amorphous InGaZnO4 (cooled at 270 K/ps), O atom (of a hydroxyl; neighbours Zn at 2.00 Å (which has 5 O), Ga at 2.05 Å (6 O), In at 2.25 Å (6 O); H at 0.975 Å; 0.97 Å from the defect) at interstitial H (charge -1; as a hydroxyl; nearest metals Zn at 2.5 Å, Ga at 2.8 Å, In at 2.9 Å, Zn at 3.0 Å and Ga at 3.1 Å) | LAK on r2SCAN geometries (remark: such values missed their lab check; a learned potential made the glass; metals trap two of the electrons, and in HSE06 such forms are almost never as stable as charge +1; includes a lasting rearrangement of the glass) | quadrupole coupling C_Q of ¹⁷O -6.80 MHz | field-gradient asymmetry η 0.13